First-principles data

compound; symmetry; system; method; remark; result
GaAs; F-43m; Zn on Ga's site at the perfect screw dislocation, Burgers vector 1/2⟨110⟩, line along ⟨110⟩, core structure: glide set, reconstructed with a double period, one defect per 16.0 Å of line; HSE06 on r²SCAN geometries; the same calculation in r2SCAN missed its lab check in Si; binding energy to the dislocation (positive if they attract, charge -1) 0.26 eV
hexagonal SiC (silicon carbide); P6_3mc, No. 186; C substituting for Si at the C-core 90° basal Shockley partial dislocation, 4H polytype, Burgers vector 1/3⟨1-100⟩, line along ⟨11-20⟩, glide plane (0001), core structure: glide set, with the double-period reconstruction, one defect per 12.3 Å of line; HSE06 on r²SCAN geometries; the same calculation in r2SCAN missed its lab check in Si; "binding energy to the dislocation (positive if they attract, Fermi level 0.49 eV above the valence band) 1.03 eV; binding energy to the dislocation (positive if they attract, Fermi level 2.91 eV above the valence band) 1.03 eV"
Si; Fd-3m; S on Si's site at the perfect 60° dislocation, Burgers vector 1/2⟨110⟩, line along ⟨110⟩, glide plane (111), core structure: glide set, with a 5/7 ring and its core atoms paired along the line, one defect per 15.4 Å of line; r2SCAN; this method missed its lab check; "binding energy to the dislocation (positive if they attract, Fermi level 0.21 eV above the valence band) 1.56 eV; binding energy to the dislocation (positive if they attract, Fermi level 0.34 eV above the valence band) 1.71 eV"
CdTe; F-43m; interstitial Na at the Cd core of the 30° Shockley partial, Burgers vector 1/6⟨112⟩, line along ⟨110⟩, glide plane (111), core structure: glide set, unreconstructed, one defect per 18.5 Å of line; r2SCAN; "this method missed its lab check in Si; only the best place tried, as it's hardly bound or is repelled; includes the potential of a charged line, which depends on the cell"; binding energy to the dislocation (positive if they attract, charge +1) -0.10 eV
cubic C (carbon); Fd-3m, No. 227; C on an interstitial site at the 90° Lomer dislocation, Burgers vector 1/2⟨110⟩, line along ⟨110⟩, glide plane (001), core structure: 5/7 ring, one defect per 10.1 Å of line; r2SCAN; "this method missed its lab check in Si; the crystal between the cell's cores is strongly sheared"; "binding energy to the dislocation (positive if they attract, charge 0) 6.19 eV; binding energy to the dislocation (positive if they attract, charge +1) 5.80 eV; binding energy to the dislocation (positive if they attract, charge -1) 7.42 eV"
InP; F-43m; In on P's site at the P core of the 90° Shockley partial, Burgers vector 1/6⟨112⟩, line along ⟨110⟩, glide plane (111), core structure: glide set, with the double-period reconstruction, one defect per 16.7 Å of line; r2SCAN; this method missed its lab check in Si; "binding energy to the dislocation (positive if they attract, Fermi level 0.49 eV above the valence band) 2.03 eV; binding energy to the dislocation (positive if they attract, Fermi level 1.03 eV above the valence band) 2.27 eV"